Calculated properties

| compound | space group | case | functional | calculated widest gap near the Fermi level [eV] | calculated gap between filled and empty levels [eV] |
|---|---|---|---|---|---|
| Ga13Si2Al5B5As25 | P1, #1 | long dopant–dopant distance | vdW-DF-cx | 0.821 | 0.000 |